DFT results

Formula  Space group  Case  Functional  Remark  Result
GaGeSb2  R-3m  -  PET-OMat-S (machine-learned potential)  -  elastic stiffness coefficient c$_{44}$ 30.71 GPa; Poisson's ratio (Hill) 0.377; longitudinal wave speed c$_{L}$ in a polycrystal 3.677 km s⁻¹; shear sound speed (polycrystalline) 1.635 km s⁻¹; Debye characteristic temperature from elastic data 188.8 K
Ta$_{2}$RuAl$_{3}$  R$\bar{3}$m, #166  -  r²SCAN  -  E$_{f}$ -0.49 eV per atom
Y$_{3}$PS$_{2}$  P$\bar{3}$m1, #164  -  GGA-PBEsol  -  density of states N(E) averaged over approximately E$_{F}$ ± 0.2 eV 0.361 states/eV per atom; Voigt–Reuss–Hill shear modulus 58.25 GPa; VRH-averaged elastic modulus E 145.9 GPa; elastic stiffness coefficient c$_{11}$ 172.5 GPa; elastic stiffness coefficient c$_{12}$ 50.72 GPa; elastic stiffness coefficient c$_{13}$ 72.84 GPa
TbSc4  Fmmm  -  PET-OMat-S (machine-learned potential)  -  V/N 26.0 A^3/atom
Ti$_{3}$C$_{2}$As  P6$_{3}$/mmc, #194  -  r²SCAN  -  E$_{f}$ -1.06 eV per atom
LaFeAl$_{4}$Ge$_{2}$  R$\bar{3}$m, #166  -  SevenNet-l3i5 (machine-learned potential)  -  E$_{f}$ -0.40 eV per atom
La$_{4}$Lu  R$\bar{3}$m, #166  at 2 GPa  LDA  -  density of states N(E) averaged over approximately E$_{F}$ ± 0.2 eV 1.719 states/eV per atom
Y3NiAl4  Im-3m  -  r²SCAN  -  crystallographic density D$_{x}$ 4.257 g/cc; mean nearest-neighbor separation 3.016 Å; length of lattice vector a 6.966 Å; mean Y–neighbor distance (8 nearest neighbors) 3.016 Å; mean Ni–neighbor distance (8 nearest neighbors) 3.016 Å
Li$_{4}$HfPtO$_{6}$  C2, #5  -  SevenNet-l3i5 (machine-learned potential)  -  V/N 9.9 A^3/atom
Rb$_{2}$MnI$_{4}$  I4/mmm, #139  -2.25% biaxial strain in the (001) plane  GGA-PBEsol  -  net magnetization 0.00 μB/atom
Pt2Te  P63/mmc  +4.5% uniaxial strain along [1-100], other dimensions held  r²SCAN  -  mean nearest-neighbor separation 2.730 Å; min. Pt–1NN distance 2.730 Å; d$_{max}$ from Pt to its first coordination shell 2.934 Å
YZr$_{2}$Rh  P4mm, #99  -  r²SCAN  -  electrical resistivity at 300 K 96.5 micro-ohm cm
TiMoSi$_{3}$C$_{5}$  P3m1, #156  +2% biaxial strain in the (0001) plane, other dimensions held  r²SCAN  -  mean nearest-neighbor separation 1.942 Å; min. C–1NN distance 1.900 Å; d$_{max}$ from C to its first coordination shell 2.132 Å
Ti$_{3}$C  R$\bar{3}$c, #167  on the lattice of Ti3O  GGA-PBEsol  -  density of states N(E) averaged over approximately E$_{F}$ ± 0.2 eV 0.782 states/eV per atom
WMo$_{2}$Al  P4$_{2}$/mmc, #131  -  EAM (force field)  -  minimum optical phonon frequency ω$_{min}$ at the Γ point (imaginary modes negative) 131.8 cm^-1
Mg$_{3}$ZnO$_{4}$  Pm$\bar{3}$m, #221  at 20 GPa  HSE06+BSE  -  refractive index n at 589 nm with electron-hole interaction 1.821
NbAuAl  P63/mmc  -  GGA-PBEsol  -  E$_{f}$ -0.32 eV per atom
FeCu$_{5}$Pt$_{2}$  I4/mmm, #139  -  r²SCAN  not the ground state  density of states N(E) averaged over approximately E$_{F}$ ± 0.4 eV 0.436 states/eV per atom; spin polarization near the Fermi level -42.46 %; highest zone-center phonon frequency of the computed cell 256.4 cm^-1; largest atomic spin magnetic moment 3.277 μ_B
Mg2LaPd2  I4/mmm  -  r2SCAN+SOC  -  density of states N(E) averaged over approximately E$_{F}$ ± 0.2 eV 0.449 states/eV per atom
CaMnCr$_{4}$Se$_{8}$  F$\bar{4}$3m, #216  +0.5% uniaxial strain along [111]  HSE  -  largest atomic spin magnetic moment 4.560 μ_B; E(ε) − E(0) 0.130 meV atom⁻¹; σ$_{uniaxial}$ (tensile > 0) 0.362 GPa
MgGa$_{2}$Te$_{2}$Se$_{2}$  C2, #5  -  MS1  -  V/N 29.5 A^3/atom
MnGaO$_{3}$  P6$_{3}$/mmc, #194  on the lattice of NiGaO3  r²SCAN  -  minimum optical phonon frequency ω$_{min}$ at the Γ point (imaginary modes negative) -38.66 cm^-1
Pd$_{4}$SnBi  F$\bar{4}$3m, #216  on the lattice of Ag4SnBi  HISS  without LO-TO splitting  highest phonon wavenumber at q = 0 (without LO–TO splitting) 194 cm^-1
LaYFe2Ge2Si4  Amm2  -  rev-vdW-DF2  -  density of states N(E) averaged over approximately E$_{F}$ ± 0.2 eV 0.433 states/eV per atom